Simulation summary

1. amorphous In-Ga-O with In:Ga = 1:5, O atom (bonded to 2 In and 2 Ga; 3.91 Å from the defect) at an O vacancy (charge +2; the missing O was bonded to 1 In and 2 Ga; nearest metals Ga at 2.1 Å, Ga at 2.3 Å, In at 2.4 Å, Ga at 3.1 Å and Ga at 3.2 Å): r2SCAN meta-GGA (remark: not checked against measurements; a learned potential made the glass; includes a lasting rearrangement of the glass; without the cell's charged background, about 0.2 eV higher per unit of positive charge; with the core hole its sign may differ) initial-state contribution to the O 1s binding energy shift from the average over O atoms in the defect-free film 0.94 eV, defect-induced initial-state shift in the O 1s binding energy of the same atom 0.05 eV
2. a-In–Ga–Zn–O with cation ratio In:Ga:Zn = 3:2:1, O atom (bonded to 2 In and 2 Zn; 3.30 Å from the defect) at interstitial H (charge -1; as a hydroxyl; nearest metals In at 2.6 Å, Zn at 2.6 Å, In at 2.7 Å, Ga at 2.8 Å and Ga at 3.0 Å): r2SCAN meta-GGA (remark: not checked against measurements; a learned potential made the glass; it may ionize in a larger cell; metals trap two of the electrons, and in HSE06 such forms are almost never as stable as charge +1; without the cell's charged background, about 0.2 eV higher per unit of positive charge; with the core hole its sign may differ) initial-state contribution to the O 1s binding energy shift from the average over O atoms in the defect-free film -0.55 eV, defect-induced initial-state shift in the O 1s binding energy of the same atom -0.23 eV
3. amorphous In-Zn-O with In:Zn = 1:5, O atom (bonded to 4 Zn; 2.96 Å from the defect) at an O vacancy holding two H (charge 0; as two H on metals; the missing O was bonded to 2 In and 2 Zn; nearest metals Zn at 1.9 Å, In at 2.2 Å, In at 2.5 Å, Zn at 2.7 Å and Zn at 3.6 Å): r2SCAN meta-GGA (remark: not checked against measurements; a learned potential made the glass; with the core hole its sign may differ) initial-state contribution to the O 1s binding energy shift from the average over O atoms in the defect-free film 0.36 eV, defect-induced initial-state shift in the O 1s binding energy of the same atom 0.04 eV
4. amorphous In-Zn oxide (In:Zn = 1:3), O atom (bonded to 1 In and 3 Zn; 3.15 Å from the defect) at an O vacancy holding one H (charge +1; as H on metal; the missing O was bonded to 4 Zn; nearest metals Zn at 1.9 Å, Zn at 2.0 Å, Zn at 2.0 Å, Zn at 3.0 Å and Zn at 3.5 Å): r2SCAN meta-GGA (remark: not checked against measurements; a learned potential made the glass; without the cell's charged background, about 0.2 eV higher per unit of positive charge; with the core hole its sign may differ) initial-state contribution to the O 1s binding energy shift from the average over O atoms in the defect-free film -0.48 eV, defect-induced initial-state shift in the O 1s binding energy of the same atom -0.04 eV